Within r2SCAN+rVV10, the reaction H2Se(g) → SeH* + H* (dissociative adsorption) at the two atoms of one dimer (bare Ge and bare Ge) on H-terminated Ge(001)-(2×1) except at the reaction site (periodic surface cell, 2.56 nm²) is found to have a transition-state interatomic distance of the Se–Ge bond made in the reaction of 2.61 Å, a transition-state interatomic distance of the H–Ge bond made in the reaction of 2.17 Å, a TS bond length of the Se–H bond that is cleaved of 1.60 Å and a lower bound on the TS imaginary frequency of 141 1/cm. Within transition-state theory on ωB97M-V//r2SCAN+rVV10, the reaction O-H* + HfI4 → O-HfI3* + HI on methylated amorphous SiO₂ with 2.8 Si-CH₃/nm² and 1.4 OH/nm² (model of SiOCH) (10 Pa gas pressure, 1.45 nm² cell) (remark: r2SCAN+rVV10 missed its lab check on sticking probabilities; one patch of a glass that a learned potential made; the slab may have a lower form) is found to have a log₁₀ of the net reaction rate per surface site (s⁻¹) at 150 °C, side reactions ignored of 3.6, a log₁₀ of the net reaction rate per surface site (s⁻¹) at 250 °C, side reactions ignored of 2.7, a log₁₀ of the net reaction rate per surface site (s⁻¹) at 350 °C, side reactions ignored of 2.1 and a log₁₀ of the net reaction rate per surface site (s⁻¹) at 450 °C, side reactions ignored of 1.6. Within DLPNO-CCSD(T)/CBS//B3LYP-D4 plus ωB97M-V/SMD solvation with no outer waters and a literature proton hydration energy, H⁺ release on reaction of aqueous [VO₂Cl₂]⁻ with H₂O to form [VO₂Cl₂(OH)]²⁻ (remark: the same calculation in ωB97M-V/SMD missed its lab check; the method's mean absolute error on like measurements is 4.4 log units; a large T1 diagnostic) is found to have an ionisation constant pKa at 25 °C of 14.1. Within r²SCAN, one Cl atom replacing one O atom in a-InGaZnO₄ (O site, bond lengths before defect formation: 1.82 Å to Ga, 2.01 Å to Zn, 2.11 Å to In, εF at CBM, vs. ½Cl₂ and ½O₂) (remark: a learned potential made the glass; not checked against measurements; one site in one model) is found to have an E_form, charge state +1 of 1.57 eV. gaseous ReCp(C2Me2)(CO)2 (C2Me2: 2-butyne) was studied in PBE0-D3(BJ), where its minimum Re-C distance from the central atom to a ligand equals 1.891 Å, its longest Re-C bond length, centre to ligand equals 2.329 Å, its IAO net atomic charge on the central rhenium atom equals 0.69 e and its net Bader charge on the Re center equals 1.24 e. An O vacancy (charge +1; the missing O was bonded to 1 In and 3 Zn; nearest metals In at 1.8 Å, Zn at 1.9 Å, Zn at 2.2 Å, Zn at 2.6 Å and Zn at 3.3 Å) in amorphous In-Zn-O with In:Zn = 1:1 was studied in LAK on r2SCAN geometries (remark: not checked against measurements; a learned potential made the glass; it may ionize in a larger cell; this form is never the stable one in HSE06), where its overall ESR hyperfine broadening from In, Ga and H nuclei (standard deviation σ) equals 380.5 mT, its standard deviation of the full EPR spectrum due to In, Ga and H hyperfine splittings excluding the largest-contributing nucleus equals 15.0 mT and its spin delocalization (participation ratio, fraction of the ~160-atom cell) equals 0.052. SiCl4 adsorbed on hydroxylated monoclinic ZrO2(-111), with 4.5 bridging OH per nm² (coverage 0.75 per nm², intact) was studied in r2SCAN+rVV10 (remark: partly dissociated, with a bond stretched by over 18%; a bond of the surface opens), where its net QTAIM charge of the adsorbate equals 0.06 e and its adsorption-induced vacuum level shift equals 1.03 eV. Pca2₁ Hf₀.₅Zr₀.₅O₂ with 3.12% Mg on cation sites, compensated by vacancies on 1.56% of O sites ((111) film, -1% epitaxial strain, one Zr₁₆Hf₁₅MgO₆₃ SQS supercell) was studied in r²SCAN (remark: not checked against measurements), where its unit-cell parameter a equals 5.235 Å, its b equals 5.040 Å and its c-axis length equals 5.071 Å.